Crystal, Space group, System, Functional, Result
aluminum manganese tungsten oxide (Al2MnWO8), "Cmmm, No. 65", -, r²SCAN, unit cell dimension a 6.215 Å; unit cell dimension b 6.473 Å; unit-cell parameter c 5.728 Å
CsCl-type AgLa, "Pm-3m, No. 221", "substitutional In on the Ag site, 1 in 16", r²SCAN, unit cell dimension a 3.825 Å; mean dopant-site bond length (CN = 8) 3.378 Å; change in average atomic volume 0.772 %